Calculated properties

Task: estimate the PET-OMat-S (machine-learned potential) result for tetragonal CuHf₂In [#139] (remark: without LO-TO splitting).
Answer: highest Γ-point phonon frequency 173 cm⁻¹

Task: estimate the SevenNet-0 (machine-learned potential) result for rhombohedral CuNiSiSr [#160] (remark: without LO-TO splitting).
Answer: highest Γ-point phonon frequency 344 cm⁻¹

Q: What does PET-OMAD-S (machine-learned potential) give for orthorhombic PtSnTe [#29] (remark: without LO-TO splitting)?
A: The highest Γ-point phonon frequency is 182 cm⁻¹.

Q: What does SevenNet-l3i5 (machine-learned potential) give for tetragonal Ba₄LaO₅ [#79] (remark: without LO-TO splitting)?
A: The highest Γ-point phonon frequency is 338 cm⁻¹.

Task: estimate the PET-MAD-S 1.6 (machine-learned potential) result for tetragonal Au₈Pd [#139] (remark: without LO-TO splitting).
Answer: highest Γ-point phonon frequency 138 cm⁻¹

Q: What does PET-OMat-S (machine-learned potential) give for tetragonal Al₂CaZn₂ [#129] (remark: without LO-TO splitting)?
A: The highest Γ-point phonon frequency is 304 cm⁻¹.

Task: estimate the PBEsol result for orthorhombic Al₆Cu₅Rh [#65] (remark: without LO-TO splitting).
Answer: highest Γ-point phonon frequency 366 cm⁻¹

Task: estimate the SevenNet-l3i5 (machine-learned potential) result for orthorhombic Ag₂F₅Zn [#63] (remark: without LO-TO splitting).
Answer: highest Γ-point phonon frequency 395 cm⁻¹

Q: What does PET-OMAD-S+D3(BJ) (machine-learned potential) give for monoclinic SSiTe [#14] (remark: without LO-TO splitting)?
A: The highest Γ-point phonon frequency is 557 cm⁻¹.

Task: estimate the MEAM (force field) result for monoclinic NiPd [#12] (remark: without LO-TO splitting).
Answer: highest Γ-point phonon frequency 245 cm⁻¹

Task: estimate the PBEsol result for tetragonal OSb₂Sr₄ [#107] (remark: without LO-TO splitting).
Answer: highest Γ-point phonon frequency 299 cm⁻¹

Q: What does PET-OMat-S (machine-learned potential) give for orthorhombic IrO₄W [#65] (remark: doubtful: it relaxed to a cell whose proportions differ from the given one's by over 8%; without LO-TO splitting)?
A: The highest Γ-point phonon frequency is 758 cm⁻¹.

Task: estimate the PET-OMat-S (machine-learned potential) result for tetragonal IrNiTaZn [#119] (remark: without LO-TO splitting).
Answer: highest Γ-point phonon frequency 212 cm⁻¹

Q: What does PBEsol give for tetragonal Co₄Ni₄Pt [#139] (remark: without LO-TO splitting)?
A: The highest Γ-point phonon frequency is 298 cm⁻¹.

Task: estimate the PET-OMAD-S (machine-learned potential) result for rhombohedral BaCuZn₂ [#166] (remark: without LO-TO splitting).
Answer: highest Γ-point phonon frequency 197 cm⁻¹

Task: estimate the r²SCAN result for rhombohedral CoFeSb₂Ti₂ [#160] (remark: doubtful; without LO-TO splitting).
Answer: highest Γ-point phonon frequency 270 cm⁻¹

Q: What does PBEsol give for tetragonal CoCr₈ [#139] (remark: without LO-TO splitting)?
A: The highest Γ-point phonon frequency is 336 cm⁻¹.

Q: What does PET-OMAD-S (machine-learned potential) give for orthorhombic Ge₂Zn₂Zr [#63] (remark: without LO-TO splitting)?
A: The highest Γ-point phonon frequency is 239 cm⁻¹.

Task: estimate the PBEsol result for monoclinic BiFO₂Pb [#11] (remark: without LO-TO splitting).
Answer: highest Γ-point phonon frequency 466 cm⁻¹

Task: estimate the SevenNet-0 (machine-learned potential) result for monoclinic ordered Bi₂Se₀.₅Te₂.₅ [#12] (remark: without LO-TO splitting).
Answer: highest Γ-point phonon frequency 125 cm⁻¹

Q: What does PBEsol give for monoclinic AgF₆GaRb [#5] (remark: without LO-TO splitting)?
A: The highest Γ-point phonon frequency is 523 cm⁻¹.

Task: estimate the PBEsol result for Hf3Ru2Ir [P4/mmm] (remark: without LO-TO splitting).
Answer: highest Γ-point phonon frequency 202 cm⁻¹

Q: What does PET-OMat-S+D3(BJ) (machine-learned potential) give for orthorhombic Ca₂MgS₃ [#71] (remark: without LO-TO splitting)?
A: The highest Γ-point phonon frequency is 293 cm⁻¹.

Q: What does PET-MAD-S 1.6 (machine-learned potential) give for hexagonal Pd₂ScSn [#194] (remark: without LO-TO splitting)?
A: The highest Γ-point phonon frequency is 212 cm⁻¹.